First-principles data

According to r²SCAN with HSE06 band edges, magnesium on the indium site in tetragonal ordered In₀.₅Al₀.₅P (No. 122) has a charge-state transition level (−1/0) referenced to the VBM of 0.05 eV and a charge-state transition level (−1/0) under the CBM of 2.30 eV.

At the r²SCAN level, the (101) surface plane of tetragonal Pd₈In₂Se (No. 123) (Pd-terminated, with Pd beneath and, on the other side, Pd-terminated, with In beneath) shows an avg. surface energy γs of 1.33 J/m2 and a mean tensile surface stress averaged over in-plane directions of 1.0 N/m.

At the DD-RSH-CAM level, tin on the indium site in orthorhombic SrIn₂S₄ (No. 70) (Wyck. 32h, x/a = 0.12, y/b = 0.25, z/c = 0.49) (remark: further charges may be stable) shows a charge-state transition level (−1/+1) referenced to the VBM of 2.96 eV and a charge-state transition level (−1/+1) under the CBM of 0.86 eV.

At the r²SCAN with HSE06 band edges level, Te on C's site in C (Fd-3m) shows a charge-state transition level (+1/+2) referenced to the VBM of 3.12 eV, a charge-state transition level (+1/+2) under the CBM of 2.19 eV, a charge-state transition level (0/+1) referenced to the VBM of 4.06 eV, a charge-state transition level (0/+1) under the CBM of 1.25 eV, a charge-state transition level (−1/0) referenced to the VBM of 5.12 eV and a charge-state transition level (−1/0) under the CBM of 0.18 eV.